{"formula": "trigonal RbPbBiBr₆", "sg": "No. 163", "xc": "HSE06", "theoretical E_g^dir [eV]": 3.87, "theoretical E_g (with SOC) [eV]": 2.96, "theoretical SOC-corrected minimum direct gap [eV]": 2.98}
{"formula": "As2O3", "sg": "P21", "xc": "HSE06", "theoretical E_g^dir [eV]": 4.75, "theoretical E_g (with SOC) [eV]": 4.59, "expt.": "As2O3 (monoclinic, P21/c): band gap = 4.0 eV; As2O3 (phase not stated): band gap = 4.0 eV (approximate value)"}
{"formula": "CsEu2I5", "sg": "P21/c", "xc": "r2SCAN+rVV10", "theoretical E_g^dir [eV]": 1.46, "theoretical E_g (with SOC) [eV]": 1.14}
{"formula": "orthorhombic RbHgSe", "sg": "No. 25", "xc": "HSE06", "theoretical E_g^dir [eV]": 2.59, "theoretical E_g (with SOC) [eV]": 2.24, "theoretical SOC-corrected minimum direct gap [eV]": 2.46}
{"formula": "monoclinic Ca₅MnS₆", "sg": "No. 12", "xc": "r²SCAN", "theoretical E_g^dir [eV]": 2.52}
{"formula": "Cs2SrCeSe4", "sg": "P2/m", "xc": "HSE06", "theoretical E_g^dir [eV]": 1.92, "theoretical E_g (with SOC) [eV]": 1.53, "theoretical SOC-corrected minimum direct gap [eV]": 1.72}
{"formula": "KTlPu2Cl8", "sg": "P2/m", "xc": "r2SCAN+rVV10", "theoretical E_g^dir [eV]": 0.89}
{"formula": "rhombohedral Na₂PbGeCl₆", "sg": "No. 146", "xc": "HSE06", "theoretical E_g^dir [eV]": 4.24, "theoretical E_g (with SOC) [eV]": 3.55, "theoretical SOC-corrected minimum direct gap [eV]": 3.58}
{"formula": "TiVS3", "sg": "R-3", "xc": "HSE06", "theoretical E_g^dir [eV]": 1.15}
{"formula": "tetragonal SrLaScO₄", "sg": "No. 107", "xc": "HSE06", "theoretical E_g^dir [eV]": 4.87, "theoretical E_g (with SOC) [eV]": 4.83}
{"formula": "monoclinic C₁₄H₁₆N₂NiO₆", "sg": "No. 14", "xc": "HSE06", "theoretical E_g^dir [eV]": 4.22}
{"formula": "CsNaSnBr4", "sg": "P21/m", "xc": "r2SCAN+rVV10", "theoretical E_g^dir [eV]": 3.42, "theoretical E_g (with SOC) [eV]": 3.23}
{"formula": "Pb2Mn(HF2)F8", "sg": "P-1", "xc": "HSE06", "theoretical E_g^dir [eV]": 0.32, "theoretical E_g (with SOC) [eV]": 0.31}
{"formula": "monoclinic ordered Rb₀.₅K₀.₅RuS₂", "sg": "No. 5", "xc": "r2SCAN+rVV10", "theoretical E_g^dir [eV]": 0.12}
{"formula": "triclinic C₁₅H₁₃NO₇S", "sg": "No. 2", "xc": "HSE06", "theoretical E_g^dir [eV]": 3.15, "theoretical E_g (with SOC) [eV]": 3.10}
{"formula": "triclinic C₁₂H₁₉CuN₅O₂S", "sg": "No. 2", "xc": "HSE06", "theoretical E_g^dir [eV]": 2.98}